DFT results

At the r²SCAN+rVV10 level, C₁₆H₁₃Cl₂N₃S in C2/c shows an electrons per atom (filled shells, C 2p) of 2.6, a band centre from the valence band top (filled shells, C 2p) of -5.65 eV, an electrons per atom (filled shells, H 1s) of 0.7, a band centre from the valence band top (filled shells, H 1s) of -6.68 eV, an electrons per atom (filled shells, N 2p) of 3.4 and a band centre from the valence band top (filled shells, N 2p) of -5.03 eV. According to r²SCAN+rVV10, As₂Se in P-3m1 has an elastic constant (C11) of 125 GPa, an elastic constant (C12) of 37.8 GPa, an elastic constant (C13) of 26.3 GPa, an elastic constant (C33) of 29.0 GPa, an elastic constant (C44) of 23.0 GPa and an elastic constant (C14) of -13.5 GPa. According to r²SCAN+rVV10, F₈H₂PbPd in C2/m has a formation energy of -1.80 eV/atom. At the r²SCAN+rVV10 level, Na₂Te₆UY₂ in C2/m shows a sizes of spin moments (with spin-orbit coupling, U) of 2.02 μB.